Computed values

PBE predicts that KScZr2O6 (space group Amm2, #38) has a volume of 14.4 Å³/atom.